DFT results

| crystal | system | functional | Si-N distance (bond to the leaving group) [Å] |
|---|---|---|---|
| IM2 along the aqueous-phase pathway for Si–N bond breaking by the OH⁻ anion in the Si(OH)3-NH2 cluster model of silicon nitride | 2 further explicit waters, etchant at 1 mol/L, associative path; at this point: adduct | B3LYP-D4/C-PCM | 2.021 |